DFT results

1. CeCr(BO3)2 in R-3: r2SCAN+U calculated smallest direct gap 1.83 eV
2. PbBi2Nb2O9 in I4/mmm: DD-r2SCANH with spin-orbit coupling DD-r2SCANH minimum direct gap minus fundamental gap 1.18 eV
3. Zn2SiSe4 in I-4: DFT (r2SCAN) mass per unit volume 4.84 g/cm³, energy above the convex hull of competing phases 25 meV/atom, E_coh 3.22 eV/atom
4. Si2Se in Pmmn, (001) surface: r2SCAN+rVV10 surface energy 0.22 J m⁻²